formula, space group, theory, result
Ba2BrP7, "P21/m, monoclinic", "PBEsol, with HSE06's band energies", "share of electron resistivity from LA and TA phonon scattering (nearest 5%) 0.00 %; momentum relaxation time τ_m of electrons 8 fs; electron mobility μ_e along the most favorable axis, from full electron–phonon matrix elements 23 cm²/Vs; magnitude of the thermoelectric power α for electron doping of 10¹⁸ cm⁻³ within that model 480 μV/K; m*_DOS (electrons, HSE06 bands) 1.19 m_0; percentage of hole resistivity due to acoustic phonon scattering (rounded to the nearest 5%) 5 %"
ordered ZnTe0.5S0.5, "I-42d, tetragonal", "PBEsol, with HSE06's band energies", "share of electron resistivity from LA and TA phonon scattering (nearest 5%) 0.00 %; momentum relaxation time τ_m of electrons 71 fs; electron mobility μ_e along the most favorable axis, from full electron–phonon matrix elements 770 cm²/Vs; magnitude of the thermoelectric power α for electron doping of 10¹⁸ cm⁻³ within that model 220 μV/K; m*_DOS (electrons, HSE06 bands) 0.15 m_0; basal-plane electron mobility (tetragonal, trigonal or hexagonal crystal) 760 cm²/Vs"
Cd2InNaTe4, "I-42m, tetragonal", "PBEsol, with HSE06's band energies", "share of electron resistivity from LA and TA phonon scattering (nearest 5%) 0.00 %; momentum relaxation time τ_m of electrons 56 fs; electron mobility μ_e along the most favorable axis, from full electron–phonon matrix elements 660 cm²/Vs; magnitude of the thermoelectric power α for electron doping of 10¹⁸ cm⁻³ within that model 240 μV/K; m*_DOS (electrons, HSE06 bands) 0.14 m_0; basal-plane electron mobility (tetragonal, trigonal or hexagonal crystal) 640 cm²/Vs"
ordered Mg0.25Zn0.75Se, "I-42m, tetragonal", "PBEsol, with HSE06's band energies", "share of electron resistivity from LA and TA phonon scattering (nearest 5%) 0.00 %; momentum relaxation time τ_m of electrons 56 fs; electron mobility μ_e along the most favorable axis, from full electron–phonon matrix elements 610 cm²/Vs; magnitude of the thermoelectric power α for electron doping of 10¹⁸ cm⁻³ within that model 220 μV/K; m*_DOS (electrons, HSE06 bands) 0.15 m_0; basal-plane electron mobility (tetragonal, trigonal or hexagonal crystal) 610 cm²/Vs"
AsErOZn, "P4/nmm, tetragonal", "PBEsol, with HSE06's band energies", "share of electron resistivity from LA and TA phonon scattering (nearest 5%) 5 %; momentum relaxation time τ_m of electrons 25 fs; electron mobility μ_e along the most favorable axis, from full electron–phonon matrix elements 180 cm²/Vs; magnitude of the thermoelectric power α for electron doping of 10¹⁸ cm⁻³ within that model 330 μV/K; m*_DOS (electrons, HSE06 bands) 0.35 m_0; basal-plane electron mobility (tetragonal, trigonal or hexagonal crystal) 180 cm²/Vs"